Simulation summary

Calculations on thermal ALD of iridium films on the Ir(211) substrate by sequential exposures to [Ir(acac)3] and O2 (doses: 10 Pa for 2 s then 100 Pa for 10 s, with 5 s purges, acac: acetylacetonate) with a mean-field microkinetic model on rev-vdW-DF2 (worse than guessing on published processes) (remark: this model missed its lab check; every site acts as a step edge in the model; the model has no sink for the precursor's carbon, so any that stays limits growth; crowding rests on a rough rule; etching; that may be false, as this functional puts deposition too far uphill; the outcome rests on a by-product's vapour pressure, which is very unsure; etching may be this functional's error) yield a net Ir growth per cycle (400 °C) of -5.3 atoms/nm².